First-principles data

We ran r²SCAN on Cu at a Σ = 13 (431)[$\bar{1}$11] symmetric tilt GB in body-centred cubic Mo (X_Mo substitutional at the GB, distance to GB plane 1.7 Å, one X atom per 1.01 nm²) (remark: this method missed its lab check) and found that its solute segregation energy, referenced to a substitutional site in bulk Mo (negative values favour segregation) is -0.39 eV.